[derived from Eliashberg theory (on r2SCAN's linear response, with PBEsol's spin-orbit correction)] TaNb2Te in P4/nmm, spin-orbit: if heavy: clean-limit depairing current density = 43 MA/cm²